First-principles data

When substitutional silver on the aluminum site (Ag_Al) in AlN (charge -1, spin 1/2, about C3v symmetry, nucleus: Al with 4 N at 1.89 to 1.91 Å, 7.09 Å from the atom with the most spin) is calculated with r²SCAN on HSE06 geometries, the quadrupole coupling eQVzz/h of ²⁷Al is 1.33 MHz and the net spin on the atom (in its Voronoi cell) is 0.004 electrons.